Computed values

* Cu on the Si site at the (011) twin boundary in MnP-type NiSi, areal solute density 1.51 atoms/nm²: RPBE (remark: not checked against measurements; the solute's site lies off the boundary plane) segregation energy from the same sort of site in bulk NiSi (negative if bound) (most stable site) 0.10 eV